First-principles data

At the r2SCAN+rVV10//rev-vdW-DF2 level, CoF₂ adsorbed on the Co/Si-terminated CoSi₂(110) surface (remark: the same calculation in rev-vdW-DF2 missed its lab check on binding energies; some starts fell apart, so it may be short-lived) shows a harmonic free energy of adsorption at 10 Pa (200 °C) of -1.11 eV, a harmonic free energy of adsorption at 10 Pa (300 °C) of -0.84 eV and a harmonic free energy of adsorption at 10 Pa (400 °C) of -0.58 eV.
According to r2SCAN+rVV10, a loss peak (mostly the O-H stretch of weakly hydrogen-bonded OH bonded to Si; the higher in wavenumber of 2 such) in the infrared difference spectrum (after less before, reacting groups only, field normal to the surface, 20 cm-1 line width) of the step O-Hf(C5H5)2Cl* + H2O → O-Hf(C5H5)2(OH)* + HCl (earlier: HfCp2Cl2 binds at O-H and loses Cl as HCl) on α-cristobalite SiO₂(101) surface with 4.9 single silanol groups per nm² (A_cell = 1.6 nm²) (remark: such values missed their lab check in r2SCAN+rVV10; the product may have lower forms) has a harmonic wavenumber of 3726 cm-1.